DFT results

r2SCAN+rVV10 predicts that the reaction MoCp2H2 → MoH(C5H5)2* + H* (MoCp2H2 = bis(cyclopentadienyl)dihydridomolybdenum) at a full inhibitor layer of (dimethylamino)trimethylsilane (bound by SiMe3(NMe2) → SiC5H14N* + ½ H2; 2.0 per nm²), less one molecule per cell, on clean molybdenum (110) surface (1.54 nm² supercell) (remark: not checked against measurements; from a constrained structure, not a true saddle; the true top may be higher) has a transition-state energy (relative to the separated reactants) of -3.16 eV and a shift of the transition-state energy by the inhibitor (inhibited less uninhibited surface, each at its best site) of 0.11 eV.
r2SCAN+rVV10//rev-vdW-DF2 predicts that the surface reaction H2O* + Cl* → HCl* + OH* on the Al-terminated (001) surface of θ-CuAl2 (remark: the same calculation in rev-vdW-DF2 missed its lab check; a lower minimum lies just before the saddle) has an activation barrier from the separately adsorbed reactants of 0.45 eV.
r2SCAN + Boltzmann transport with electron-phonon scattering predicts that body-centered cubic Sr (remark: this method missed its lab check on Hall coefficients for a constant mean free path) has an ordinary weak-field Hall coefficient at 295 K (negative if electron-like) of 18.0 ×10⁻¹⁰ m³/C and a phonon-limited Hall mobility at 295 K of 82 cm²/(V s).
LAK on r2SCAN geometries predicts that a Zn atom (bonded to 4 O; 2.14 Å from the defect) at an O vacancy (charge +2; the missing O was bonded to 2 Ga and 2 Zn; nearest metals Zn at 2.1 Å, Ga at 2.3 Å, Ga at 2.4 Å, Zn at 2.4 Å and Ga at 2.9 Å) in amorphous InGaZnO4 with a low mass density of 5.53 g cm⁻³ (remark: such values missed their lab check; a learned potential made the glass) has a quadrupole coupling C_Q of ⁶⁷Zn of -17.5 MHz.
r2SCAN gives a Zn atom (neighbours O at 1.94, 2.01 and 2.14 Å; nearest metal Ga at 2.87 Å; 2.02 Å from the defect) with the most spin in its sphere at an O vacancy (charge +1; the missing O was bonded to 2 In and 2 Zn; nearest metals Zn at 2.0 Å, Zn at 2.0 Å, In at 2.5 Å, In at 2.7 Å and Zn at 2.8 Å) in amorphous In-Ga-Zn oxide (In:Ga:Zn = 5:1:3) (remark: a learned potential made the glass; it may ionize in a larger cell; this form is never the stable one in HSE06) a net s spin on the atom (in its PAW sphere) of 0.080 electrons, a net p spin on the atom (in its PAW sphere) of 0.050 electrons and a net d spin on the atom (in its PAW sphere) of -0.002 electrons.
r2SCAN molecular dynamics gives the recoil ejection of SiF3 from the surface of (111)-oriented Si slab with one Si-H bond per top atom, to which 3.5 HF per nm² is then added (SiF3 with 1 Si-Si bond to the surface given 4.498 eV of translational energy straight out along the normal, its Si starting 0.93 Å under the highest atom, single run in a 1.15 nm² cell at 0 K) a gain in potential energy (at 16.3 fs) of 0.65 eV, a gain in potential energy (at 35.8 fs) of 1.57 eV, a gain in potential energy (at 58.3 fs) of 2.51 eV, a gain in potential energy (at 91.3 fs) of 3.66 eV and a gain in potential energy (at 151.3 fs) of 3.73 eV.
LAK + Boltzmann transport with a constant mean free path predicts that La2MgCu2 (P4/mbm) (r2SCAN structure) (remark: not checked against measurements) has a transverse orbital magnetoresistance Δρ/ρ (averaged over three axes, with field times mean free path at 100 T nm) of 2.9 %, a transverse orbital magnetoresistance Δρ/ρ (averaged over three axes, with field times mean free path at 1000 T nm) of 69 %, a longitudinal orbital magnetoresistance Δρ/ρ (averaged over three axes, with field times mean free path at 100 T nm) of 1.4 % and a longitudinal orbital magnetoresistance Δρ/ρ (averaged over three axes, with field times mean free path at 1000 T nm) of 26 %.
rev-vdW-DF2 gives the reaction Ni(C2H5)Cl* → NiCl* + C2H5* on Al/Ni-terminated NiAl(110) a Ni-C distance in the transition state (breaking bond) of 2.84 Å, a magnitude of the transition state's imaginary frequency (rigid slab) of 6 cm-1, a net Bader charge on the adsorbate in the transition state of -1.54 e and a zero-point correction to the forward barrier of -0.01 eV.